{"formula": "argutite (GeO2)", "case": "vacancy on the germanium sublattice adjacent to oxygen-site fluorine, charge -2, spin 1/2, about Cs symmetry, nucleus: Ge with 6 O at 1.75 to 1.98 Å, 4.32 Å from the atom with the most spin", "xc": "r2SCAN on HSE06 geometries", "⁷³Ge NQCC (eQV_zz/h) [MHz]": 24.3, "Voronoi spin population of the atom [electrons]": -0.001}